gallium zinc oxide (amorphous, 2 Ga per 1 Zn), O atom (bonded to 3 Ga and 1 Zn at 1.84 to 2.37 Å), non-defective cell, melt-quench realization 3; LAK on r2SCAN geometries (remark: such values missed their lab check; a learned potential made the glass); oxygen-17 quadrupolar coupling C_Q: 4.75 MHz